We ran r2SCAN with HSE06 band edges on a vacant rubidium site (VRb) in monoclinic Rb₂SbB₃O₈ (P2₁/c) (at (0.25, 0.1, 0.02) on a 4e lattice site) (remark: further charges may be stable) and found that its no-phonon line energy for electron trapping by the defect in charge state 0 is 3.96 eV, its E_rel (e⁻ capture at q = 0) is 1.34 eV, its average phonon energy for electron capture in charge state 0 is 90 meV, its classical electron capture barrier ΔEb (initial charge 0) is 1.28 eV, its vertical emission energy for radiative electron capture by the 0 state is 2.62 eV and its photoluminescence linewidth at 300 K for recombination of a conduction-band electron with the defect in charge state 0 is 0.84 eV.